Al2AsSb in R3m
functional: MACE-MPA-0 (machine-learned potential)
elastic constant C44: 24.63 GPa
Poisson's ratio (Hill average): 0.301
Vickers hardness (empirical estimate): 4.190 GPa
longitudinal speed of sound in a polycrystal: 4.970 km/s
transverse speed of sound in a polycrystal: 2.651 km/s
elastic Debye temperature: 296.3 K

rhombohedral ordered Mg0.5Zn0.5Si0.5Ge0.5O3 in R3, no. 146
functional: MACE-MPA-0 (machine-learned potential)
elastic constant C44: 54.53 GPa
highest zone-centre vibration of the computed cell: 706.9 cm⁻¹
energy of mixing from MgZnGe2O6 and MgZnSi2O6 in the R3 structure: 3.163 meV/atom
Poisson's ratio (Hill average): 0.291
longitudinal speed of sound in a polycrystal: 7.599 km/s
transverse speed of sound in a polycrystal: 4.128 km/s

rhombohedral ordered In0.4Al0.6P0.6As0.4 in R3m, no. 160
functional: PET-MAD-S 1.6 (machine-learned potential)
elastic constant C44: 31.86 GPa
Poisson's ratio (Hill average): 0.274
Vickers hardness (empirical estimate): 5.487 GPa
longitudinal speed of sound in a polycrystal: 5.462 km/s
transverse speed of sound in a polycrystal: 3.050 km/s
elastic Debye temperature: 352.8 K

trigonal GaAl3N3P in P3m1, no. 156
functional: MACE-MPA-0 (machine-learned potential)
elastic constant C44: 66.32 GPa
Poisson's ratio (Hill average): 0.285
Vickers hardness (empirical estimate): 10.72 GPa
longitudinal speed of sound in a polycrystal: 8.058 km/s
transverse speed of sound in a polycrystal: 4.415 km/s
elastic Debye temperature: 627.3 K

tetragonal InGa2AsP2 in P4mm, no. 99
functional: PET-OMAD-S (machine-learned potential)
elastic constant C44: 15.64 GPa
highest zone-centre vibration of the computed cell: 298.7 cm⁻¹
energy of mixing from In3AsP2 and Ga3AsP2 in the P4mm structure: 23.83 meV/atom

Co3Pt2Ni2 in I4/mmm
functional: EAM (force field)
elastic constant C44: 94.77 GPa
Poisson's ratio (Hill average): 0.364

Mg4CdS5 in I-4m2
functional: PET-OMAD-S (machine-learned potential)
elastic constant C44: 25.33 GPa
Poisson's ratio (Hill average): 0.363
longitudinal speed of sound in a polycrystal: 5.454 km/s
transverse speed of sound in a polycrystal: 2.532 km/s
elastic Debye temperature: 298.7 K

trigonal ordered Sn0.25Ge0.375Si0.375 in P3m1, no. 156
functional: GGA-PBEsol
remark: doubtful
elastic constant C44: 32.49 GPa
Poisson's ratio (Hill average): 0.273
Vickers hardness (empirical estimate): 5.281 GPa

hexagonal Y3CdGaS7 in P63, no. 173
functional: PET-MAD-S 1.6 (machine-learned potential)
elastic constant C44: 37.72 GPa
highest zone-centre vibration of the computed cell: 373.7 cm⁻¹
Poisson's ratio (Hill average): 0.250
longitudinal speed of sound in a polycrystal: 4.832 km/s
transverse speed of sound in a polycrystal: 2.789 km/s
elastic Debye temperature: 332.2 K

tetragonal NiCuAl2 in P4/mmm, no. 123
functional: SevenNet-0 (machine-learned potential)
remark: doubtful: it relaxed to a cell whose proportions differ from the given one's by over 8%
elastic constant C44: 28.48 GPa

Y2Ni2SiTe in R3m
functional: PET-OMat-S+D3(BJ) (machine-learned potential)
elastic constant C44: 68.78 GPa
Poisson's ratio (Hill average): 0.269
longitudinal speed of sound in a polycrystal: 5.179 km/s
transverse speed of sound in a polycrystal: 2.913 km/s
elastic Debye temperature: 359.7 K

hexagonal ThCu2 in P6/mmm, no. 191
functional: MACE-MPA-0 (machine-learned potential)
elastic constant C44: 31.30 GPa
Poisson's ratio (Hill average): 0.359

rhombohedral Mn3Fe4 in R-3m, no. 166
functional: PET-OMat-S (machine-learned potential)
elastic constant C44: 67.28 GPa
Poisson's ratio (Hill average): 0.329

Ge2S3Se in R-3m
functional: PET-OMAD-S (machine-learned potential)
elastic constant C44: 31.42 GPa
highest zone-centre vibration of the computed cell: 343.6 cm⁻¹
Poisson's ratio (Hill average): 0.233
longitudinal speed of sound in a polycrystal: 4.784 km/s
transverse speed of sound in a polycrystal: 2.821 km/s
elastic Debye temperature: 345.7 K

rhombohedral SrY2B2O7 in R32, no. 155
functional: SevenNet-0 (machine-learned potential)
elastic constant C44: 7.13 GPa
highest zone-centre vibration of the computed cell: 1209 cm⁻¹
Poisson's ratio (Hill average): 0.403
longitudinal speed of sound in a polycrystal: 5.155 km/s
transverse speed of sound in a polycrystal: 2.077 km/s
elastic Debye temperature: 263.6 K

trigonal NiZnInSb in P3m1, no. 156
functional: SevenNet-0 (machine-learned potential)
elastic constant C44: 13.53 GPa
Poisson's ratio (Hill average): 0.408
longitudinal speed of sound in a polycrystal: 3.346 km/s
transverse speed of sound in a polycrystal: 1.317 km/s
elastic Debye temperature: 164.7 K

tetragonal ordered Mg0.25Cd0.25Hg0.25Zn0.25Te in I-4, no. 82
functional: PBE+D3(BJ)
elastic constant C44: 12.46 GPa
highest zone-centre vibration of the computed cell: 266.1 cm⁻¹
energy of mixing from MgCd2ZnTe4 and MgHg2ZnTe4 in the I-4 structure: 0.556 meV/atom

Hf2Ge3SiN8 in R-3m
functional: SevenNet-l3i5 (machine-learned potential)
elastic constant C44: 55.74 GPa
highest zone-centre vibration of the computed cell: 834.5 cm⁻¹
Poisson's ratio (Hill average): 0.361
longitudinal speed of sound in a polycrystal: 6.408 km/s
transverse speed of sound in a polycrystal: 2.985 km/s
elastic Debye temperature: 447.9 K

tetragonal TiTaRu2 in P4/mmm, no. 123
functional: PET-OMat-S (machine-learned potential)
elastic constant C44: 82.10 GPa
Poisson's ratio (Hill average): 0.352
longitudinal speed of sound in a polycrystal: 5.255 km/s
transverse speed of sound in a polycrystal: 2.508 km/s
elastic Debye temperature: 338.6 K

trigonal Cd2HgSeTe2 in P3m1, no. 156
functional: Stillinger-Weber (force field)
elastic constant C44: 18.41 GPa
Poisson's ratio (Hill average): 0.306
longitudinal speed of sound in a polycrystal: 3.320 km/s
transverse speed of sound in a polycrystal: 1.755 km/s
elastic Debye temperature: 184.6 K

hexagonal Ti3Co3GeSi2 in P-6, no. 174
functional: MACE-MPA-0 (machine-learned potential)
elastic constant C44: 117.1 GPa

K5Sr2Sb3 in I4/mmm
functional: GGA-PBEsol
elastic constant C44: 11.20 GPa

hexagonal Ni2CuIn in P-6m2, no. 187
functional: PET-OMat-S (machine-learned potential)
elastic constant C44: 34.12 GPa
highest zone-centre vibration of the computed cell: 303.6 cm⁻¹
Poisson's ratio (Hill average): 0.341
longitudinal speed of sound in a polycrystal: 4.654 km/s
transverse speed of sound in a polycrystal: 2.288 km/s
elastic Debye temperature: 306.8 K

KSn2AsBr2 in P-6m2
functional: GGA-PBEsol
elastic constant C44: 18.96 GPa
Poisson's ratio (Hill average): 0.317
longitudinal speed of sound in a polycrystal: 3.258 km/s
transverse speed of sound in a polycrystal: 1.687 km/s
elastic Debye temperature: 180.7 K